When the strontium-vacancy pair (Sr_La–V_O) in hexagonal lanthanum oxide (defect charge -1, at the O position coordinated by 6 lanthanum atoms at 2.73 Å) is calculated with r²SCAN (remark: leaves out electrons in basins with no nucleus), the Bader charge of O (mean over 2 atoms 2.5 Å from the defect's centre) is -1.39 e, the Bader charge of La (mean over 4 atoms 3.1 Å from the defect's centre) is 1.92 e, the Bader charge of O (one atom 3.1 Å from the defect's centre) is -1.38 e, the Bader charge of O (mean over 2 atoms 3.2 Å from the defect's centre) is -1.45 e, the Bader charge of O (one atom 3.5 Å from the defect's centre) is -1.38 e and the Bader charge of O (one atom 3.7 Å from the defect's centre) is -1.38 e. When chemisorbed S on ferromagnetic Co(0001) (2.1 S/nm², most stable site) is calculated with RPBE on rescaled rev-vdW-DF2 geometries (remark: the same calculation in rev-vdW-DF2 missed its lab check on pure metals), the adsorption energy (S taken from gaseous H2S minus H2, negative if exothermic) is -1.56 eV. We ran RPBE//rev-vdW-DF2 on HCl on IrSi(011) (axes b < a < c), Si termination, precovered with 8.9 Cl per nm² (cell cross-section 1.57 nm^2) (remark: the same calculation in rev-vdW-DF2 missed its lab check on clean surfaces) and found that its adsorption energy (negative if bound) is 0.05 eV and its change in adsorption energy from the clean surface (positive if weaker) is 0.05 eV. When wurtzite AlN with Zn on 16.7% of the cation sites and Ti on 16.7% of the cation sites ((0001) film at -1% biaxial strain, one quasi-random Al32Zn8Ti8N48 cell, uniform polarization reversal through the layered hexagonal structure) is calculated with r²SCAN+rVV10 (remark: not checked against measurements), the switching barrier is 401.4 meV per formula unit, the energy of the reversed state relative to the start, with the dopants left in place is -2.3 meV per formula unit and the spontaneous polarization (half the charge switched along c) is 133.8 μC/cm². We ran r²SCAN on vacancy-mediated fluorine diffusion on the oxygen sublattice in cubic scandium oxide in Ia-3, cubic (path: the lowest for long-range travel, charge +3) (remark: the pair may not be bound; a rival form or path lies close; not checked against measurements) and found that its migration volume (positive if pressure raises the barrier) is 3.5 Å³, its slope of the migration barrier with tensile biaxial strain in the (001) plane (minimum over orientations) is -86 meV/%, its slope of the migration barrier with tensile biaxial strain in the (001) plane (maximum over orientations) is -14 meV/%, its slope of the migration barrier with tensile strain under uniaxial stress along [110] (minimum over orientations) is -49 meV/% and its slope of the migration barrier with tensile strain under uniaxial stress along [110] (maximum over orientations) is 20 meV/%. We ran DD-RSH-CAM on a substitutional boron impurity at the zirconium site (B_Zr) in zircon (ZrSiO4) and found that its distance from the B atom to its nearest neighbour, O (charge 0) is 1.37 Å, its displacement of the B atom from the lattice site (charge 0) is 1.48 Å, its distance from the B atom to its nearest neighbour, O (charge -1) is 1.37 Å and its displacement of the B atom from the lattice site (charge -1) is 1.46 Å. We ran r²SCAN+rVV10 on a C atom (in C3H8N; bonded to 3 H and C) of reacted Zr(NEtMe)4 (split into C9H24N3Zr (on Mo and O) and C3H8N (on Mo)) on 0.5 ML O(3-fold hollow)/Mo(110)-(2×1) (adsorbate coverage of 0.55 per nm²) (remark: other products may be lower) and found that its bond length C-H is 1.09 Å, its bond length C-C is 1.52 Å and its height above the adsorbate-free surface's top heavy atom is 2.6 Å. When the ligand transfer F* + CCl4 → Cl* + CFCl3, which hands Cl to a top Sc atom (originally bonded to 5 F) on ScF3(100) at its fivefold site (1.62 nm² cell) is calculated with r²SCAN+rVV10 (remark: the saddle may be that of another motion), the zero-point correction to the activation barrier (from the adsorbed state) is 0.00 eV and the zero-point correction to the transition-state energy (relative to the separated reactants) is 0.02 eV. We ran optB88-vdW//rev-vdW-DF2 on the reaction AlH3(N(CH3)3)* → AlH2(N(CH3)3)* + H* on Al-terminated Al3Ta(110) precovered with 3.6 N(CH3)2 per nm² (cell cross-section 1.4 nm^2) (remark: the same calculation in rev-vdW-DF2 missed its lab check on clean surfaces' barriers; the layer rearranges into a higher form than its reference, and a lower one may exist; only an estimate, as no saddle converged; it binds differently on the clean surface; the clean surface's value is doubtful) and found that its energy of the transition state less that on the clean surface, both relative to the gas is 0.75 eV. We ran HSE06 ΔSCF on r²SCAN geometries on a Ga atom (with a share of the trapped electrons; neighbours O at 1.89, 1.91 and 1.96 Å; nearest metal Ga at 2.50 Å; 1.57 Å from the defect) at an O vacancy (charge 0; the missing O was bonded to 3 Ga; nearest metals Ga at 1.6 Å, Ga at 1.6 Å, Ga at 2.9 Å, Zn at 3.7 Å and Ga at 3.7 Å) in amorphous GaZnO_x (Ga/Zn = 5/1) (remark: not checked against measurements; a learned potential made the glass) and found that its core-level Ga 2p binding-energy shift (relative to its element's mean in the defect-free film) is -0.97 eV. We ran r²SCAN with a full core hole on an O atom (neighbours Ga at 1.80 Å (which has 4 O), Ga at 1.85 Å (4 O), In at 2.24 Å (6 O); 1.92 Å from the defect) at an O vacancy (charge +2; the missing O was bonded to 3 Ga; nearest metals Ga at 2.2 Å, Ga at 2.5 Å, Ga at 2.6 Å, Ga at 2.8 Å and Ga at 3.1 Å) in amorphous InGaO_x (In/Ga = 2/1) (broadening of 1 eV, energy axis shifted so the ZnO peak matches experiment) (remark: not checked against measurements; a learned potential made the glass; the structure isn't a minimum in HSE06) and found that its peak cross-section of the O K-edge absorption (1st of 3 peaks) is 1.23 Mb, its peak cross-section of the O K-edge absorption (2nd of 3 peaks) is 0.72 Mb and its peak cross-section of the O K-edge absorption (3rd of 3 peaks) is 0.46 Mb. We ran TASK on near-interface V_O in a Hf0.5Zr0.5O2/SiO2/Si(001) heterostructure (depth 1.3 Å in a-SiO2 from interface 4, the lower face of Si(001), with 2 Si nearest neighbours) (remark: one site in one model; the same calculation in HSE06 missed its lab check) and found that its effective correlation energy U (charge +1) is -1.17 eV.